Computed values

Within r2SCAN ΔSCF on r2SCAN+rVV10 geometries, a surface Al atom (bonded to 3 O, and to F of the adsorbate; 0.3 Å above the adsorbate-free surface's top heavy atom) beside reacted CF3COOH (split into C2F3O2 (on Al) and H (on O)) on bare alpha-Al2O3 (0001) (adsorbate coverage of 0.73 per nm²) (remark: its lab check passed, but had no case like this; its calibration, in a metal, may not carry over; other products may be lower) is found to have an Al 2p3/2 core-electron binding energy (CEBE) from the adsorbate-free substrate's vacuum level on a scale anchored to one measured line of 79.09 eV.